Calculated properties

Formula; Symmetry; System; Method; Remark; Result
Ti3Pd4; No. 148; neutral titanium-on-palladium antisite (14-fold site), Pd-rich limit, 28-atom supercell; vdW-DF3-opt2; doubtful: it includes the strain energy of another functional's geometry; formation energy 2.22 eV
ordered ZnS0.5Se0.5; No. 8; neutral selenium-on-sulfur antisite (site 2 of 4), 32-site supercell; GGA-PBEsol; doubtful: it relaxed to a cell whose proportions differ from the given one's by over 8%; "calculated widest gap near the Fermi level 1.579 eV; calculated gap between filled and empty levels 1.579 eV"
In6PAs5; No. 146; substitutional germanium on the arsenic site (site 2 of 3), 1 out of 20; MS-B86bl; doubtful: it includes the strain energy of another functional's geometry; substitution energy 1.31 eV
Pt4ZnAl3; I4/mmm; (100) surface, 10.0 Å film; r2SCAN+SOC; -; work function 4.98 eV
(0001) Rh7Ni2 surface; No. 162; film 12.8 angstroms in thickness; vdW-DF-C09; -; "density of states within about 0.2 eV of the Fermi level 1.684 states/eV per atom; spin polarisation near the Fermi level -6.52 %; largest spin moment on one atom 0.648 μB"
CdZn2S2Te; P3m1; -; HSE; -; volume 24.7 Å³ per atom
AuAsTe; -; film, in (010) orientation,, ca. 8 Å thick, in the ordered crystal's own setting, outermost As sites occupied by P; r²SCAN; -; work function 4.88 eV
(100) HfSi2C3 surface; No. 44; film 4.8 angstroms in thickness; r²SCAN; -; electron affinity 4.21 eV
ordered Al1.75Ga0.25NP; No. 1; -; GGA-PBEsol; doubtful: it relaxed to a cell whose proportions differ from the given one's by over 8%; formation energy -0.75 eV per atom
Cd5HgS4Se2; No. 156; neutral sulfur vacancy (site 4 of 4), 36-site supercell; GGA-PBEsol; -; "calculated widest gap near the Fermi level 0.552 eV; calculated gap between filled and empty levels 0.552 eV"
ordered Ge0.625Si0.375; No. 115; substitutional phosphorus on the germanium site (site 3 of 3), 1 out of 20; GGA-PBEsol; -; substitution energy 0.42 eV
Nb6Zr2VCr3; No. 65; -; MACE-MPA-0 (machine-learned potential); -; formation energy 0.15 eV per atom
Ru3Ga2Al; Cmmm; (010) surface, 12.7 Å film; DFT-LDA; -; work function 4.98 eV
MgZn3SeTe3; Cm; -; GGA-PBEsol; -; bulk modulus 48 GPa
Sr2Pt4NiSi3; No. 115; -; DFT-LDA; -; density of states within about 0.4 eV of the Fermi level 0.682 states/eV per atom
In3PAsSb; No. 115; substitutional magnesium on the indium site (next to 2 As and 2 P), 1 out of 12; r²SCAN; -; "lattice constant a 4.342 Å; lattice constant c 18.75 Å; mean distance from the doped site to its 4 nearest neighbours 2.597 Å; change in volume per atom -0.606 %"